orthorhombic SrAg4Si2 [Cmmm]; DFT-r2SCAN; ρ_calc 7.04 g/cm^3; energy above the convex hull of competing phases 34 meV per atom; E_coh 3.42 eV atom⁻¹; D(EF) 0.34 per eV per atom
trigonal MgBe2P2 [P-3m1]; r²SCAN+rVV10 (remark: or more); energy separation to the next conduction band at the CBM 5.00 eV
orthorhombic MgIrO4 [Cmmm]; DFT-r2SCAN; ρ_calc 7.18 g/cm^3; E_coh 4.83 eV atom⁻¹; D(EF) 0.26 per eV per atom
hexagonal Nb2AuAl3 [P63/mmc]; DFT-r2SCAN; r.m.s. velocity on the Fermi surface 3.82 10⁵ m/s; plasma frequency for light polarized along a 1.95 eV; plasma frequency along the b axis 1.95 eV; plasma frequency ωp along c 3.44 eV
monoclinic Sr2YAg5S6 [C2/m]; DFT-HSE06; theoretical smallest valence-to-conduction band separation at the same k-point 2.30 eV
La2SiO5 [P21/c]; DFT-r2SCAN; BTE-calculated LTC along the a axis at room temperature using r2SCAN 3.03 W/m·K; b-axis lattice thermal conductivity at room temperature from the Boltzmann transport equation with r2SCAN 2.65 W/m·K; c-axis phonon thermal conductivity κph at room temperature (Boltzmann transport equation, r²SCAN meta-GGA) 3.45 W/m·K; MFP below which phonons contribute 50% of κ_lat at room temperature (r²SCAN, BTE) 33.2 nm; isotopically pure average lattice thermal conductivity at room temperature (r2SCAN, BTE) 3.10 W/m·K; Γ_4ph/Γ_total of heat-carrying phonons at room temperature (r2SCAN, BTE) 4.9 %
defect chalcopyrite HgIn2Te4 [I-4]; HSE06 with spin-orbit coupling where it matters, at 300 K; electron density-of-states effective mass (HSE06) 0.11 m_0
orthorhombic Sr2Ag3 [Cmcm]; phonons alone in r²SCAN, at 300 K; conduction-electron mean free path at room temperature calculated with r2SCAN plus any correction for spin-orbit interaction 12.6 nm; ρph(300 K) from r2SCAN with any SOC correction 16.46 micro-ohm cm
tetragonal Ga4GeAs2Te [I-42m]; r²SCAN+rVV10; B0 64 GPa
Hg3WO6 [P-1]; an optimally tuned hybrid (PBE-based); tuned percentage of short-range HF exchange 20.3 %; spatial spread of the Wannier orbital on which the hybrid functional is tuned 0.87 Å²
NaInGe2O6 [C2/c]; the Bethe-Salpeter equation (on r²SCAN's bands); lowest singlet exciton binding energy from the Bethe–Salpeter equation 0.444 eV; energy of the first bright exciton relative to the lowest singlet exciton 58 meV; E(first non-dark singlet) − E(S1) 58 meV; first bright exciton's total oscillator strength 0.45 per nm³; f_osc (first bright exciton, optimal polarization) 1.4 per nm³; singlet–triplet energy gap ΔEST 98.5 meV
orthorhombic Sr2Sc2O5 [Ima2], temperature: 300; DFT-r2SCAN; c-axis phonon thermal conductivity κph at room temperature (Boltzmann transport equation, r²SCAN meta-GGA) 3.59 W/m·K